Calculated properties

When the band of the antisymmetric Si-C stretch of CH3 bonded to Si (mixed with the rock of CH3 bonded to Si; 2 modes per cell) at the reacting site before the step O-SiMe3* + AlCl3 → O-AlCl2* + SiMe3Cl (earlier: SiMe3(NMe2) binds at O-H and loses NMe2 as HNMe2) on SiO₂(101) (α-cristobalite, 4.9 single silanols/nm²) (supercell cross-section 1.6 nm²) is calculated with r2SCAN+rVV10 (remark: such values missed their lab check in r2SCAN+rVV10; less sure, as it couples to atoms that were held), the harmonic wavenumber (intensity-weighted mean) is 691 cm-1 and the harmonic wavenumber with D in place of H is 555 cm-1.